v2-sregTM run on Al3CuAs2Se2 (P-4m2) (remark: doubtful) finished: conduction-band effective mass = 0.47 m0
optB88-vdW run on Zn2SeTe (P3m1) finished: conduction-band effective mass = 0.08 m0
SCAN run on ZrMg2O4 (C2/m) finished: conduction-band effective mass = 0.81 m0
r²SCAN run on NaAlAsH (P63mc) finished: conduction-band effective mass = 0.34 m0
HSE run on CuMgCsSe2 (Cmme) finished: conduction-band effective mass = 0.39 m0
r²SCAN run on AgLaSe2 (P2/m) finished: conduction-band effective mass = 0.73 m0
r²SCAN run on InB3N4 (P-43m) finished: conduction-band effective mass = 0.82 m0
r²SCAN run on InAlO2 (I4mm) finished: conduction-band effective mass = 0.28 m0
GGA-PBEsol run on AlGa2InSb4 (I-4) (remark: doubtful: the gap is so narrow that the bands may be inverted) finished: conduction-band effective mass = 0.02 m0
GGA-PBEsol run on BiCd2SbO6 (R-3) (remark: doubtful) finished: conduction-band effective mass = 0.72 m0
r2SCAN+D3(BJ)+SOC run on ZnHgCd2Te2SeS (Pmm2) finished: conduction-band effective mass = 0.07 m0
GGA-PBEsol run on Li2CsSeCl (I4mm) finished: conduction-band effective mass = 0.37 m0
GAM run on RbCsHOCl (P1) finished: conduction-band effective mass = 0.44 m0
LDA run on PtSr2H4 (I4/mmm) finished: conduction-band effective mass = 0.37 m0
GGA-PBEsol run on CdZn5S2Se4 (P1) finished: conduction-band effective mass = 0.11 m0
r²SCAN run on SrPdO3 (P6322) (remark: doubtful) finished: conduction-band effective mass = 2.16 m0